First-principles data

InSbS in Pbam
functional: r2SCAN+rVV10
volume: 28.5 Å³/atom

As4B2GeO11 in C2
functional: HSE
calculated band gap: 5.32 eV

Be3F4H2 in C2
functional: HSE06 with spin-orbit coupling where it matters, at 300 K
density-of-states mass of the holes in HSE06: 6.94 mₑ

Pt3Se3Te in R3m, spin-orbit: if heavy
functional: the Boltzmann equation for a metal (on r2SCAN's electron-phonon coupling, with PBEsol's spin-orbit correction)
phonon-limited resistivity at 300 K in r2SCAN, with any correction for spin-orbit coupling: 33.27 μΩ cm
phonon-limited resistivity at 300 K along the best direction: 24.55 μΩ cm
ratio of the highest to the lowest resistivity by direction: 4.69
mean free path of electrons at 300 K in r2SCAN, with any correction for spin-orbit coupling: 7.4 nm
Drude lifetime of the electrons at 300 K in r2SCAN, with any correction for spin-orbit coupling: 13.1 fs
resistivity at 300 K of a square wire 8 nm wide in r2SCAN, with any correction for spin-orbit coupling: 41.1 μΩ cm

O8W3 in Cmmm
functional: r²SCAN
energy of formation: -2.25 eV/atom
measured: O8W3 (monoclinic): formation enthalpy = -2274 kJ/mol, or -2.143 eV/atom (298 K)

Al3LiSb2Si in P3m1, carriers: holes
functional: a thermal average over PBEsol's bands (fitted to HSE06's, with spin-orbit coupling)
holes' conductivity mass on HSE06's bands: 0.356 mₑ

HfNb2Sn in P4_2/mmc
functional: r²SCAN
volume: 19.6 Å³/atom

Au2MgO4 in I4_1/a, (121) face
functional: r²SCAN
remark: may be polar
surface energy: 1.29 J/m2